{"compound": "orthorhombic Mg₃La₃Sc₃Cd₂In", "space_group": "Imm2, #44", "method": "MACE-MPA-0 (machine-learned potential)", "G_Hill [GPa]": 21.35, "polycrystalline Young's modulus (Hill) [GPa]": 55.79, "highest phonon frequency at q = 0 for the cell used in the calculation [1/cm]": 206.3, "energy of mixing ΔE_mix (reference states: MgLaScIn and MgLaScCd, both in space group F4̄3m) [meV per atom]": 0.714, "Hill-averaged Poisson ratio": 0.306, "aggregate compressional wave velocity V_P [km/s]": 3.910}
{"compound": "triclinic indium aluminum gallium selenide In₂AlGaSe₄", "space_group": "P1, #1", "system": "ε_biax = +1.6% in the (001) plane", "method": "DFT-PBEsol", "ΔE vs. the undeformed cell [meV per atom]": 2.595, "half-trace of the in-plane stress tensor (compression negative) [GPa]": 0.966}
{"compound": "hexagonal Ti-Zr-In compound TiZrIn", "space_group": "P6₃/mmc, #194", "method": "MS1", "V/N [A^3/atom]": 20.2}
{"compound": "CaVZnF6", "space_group": "P312", "system": "+2.4% biaxial strain in the (0001) plane", "method": "DFT-PBEsol", "calculated bandgap energy [eV]": 0.42}
{"compound": "Hg3BeSeTe3", "space_group": "Pmm2", "method": "DFT (r2SCAN)", "E_form [eV atom⁻¹]": -0.25}
{"compound": "rhombohedral scandium indium aluminum nitride Sc₂In₂Al₃N₇", "space_group": "R3m, #160", "method": "r2SCAN+D3(BJ)-ATM", "V/N [A^3/atom]": 10.3}
{"compound": "monoclinic palladium platinum selenide PdPt₃Se₄", "space_group": "C2/m, #12", "method": "rev-vdW-DF2", "electronic DOS in a window of about ±0.2 eV centered on the Fermi energy [states/eV per atom]": 0.505}
{"compound": "tetragonal Cu₂ZnGeTe₄", "space_group": "I4̄2m, #121", "system": "-0.75% strain applied along the [100] axis", "method": "PET-MAD-S 1.6 (machine-learned potential)", "V/N [A^3/atom]": 27.2}